DFT results

crystal  case  method  remark  result
rutile-phase TiO<sub>2</sub>  (110) film strained 50% of the way to the lattice of SnO2, space group Ima2  r2SCAN+rVV10  not checked against measurements  calculated band gap 2.34 eV
α-cristobalite SiO2(101) with 4.9 single silanols per nm²  reaction O-Si(OEt)3* → O-Si(OH)(OEt)2* + CH2=CH2 (alkene elimination; following O-H* + Si(OEt)4 → O-Si(OEt)3* + EtOH; the grafted Si is bonded to one O of the surface), 1.63 nm² cell  rev-vdW-DF2//r2SCAN+rVV10  not checked against measurements  activation barrier 1.96 eV; reverse barrier (from the adsorbed products) 1.31 eV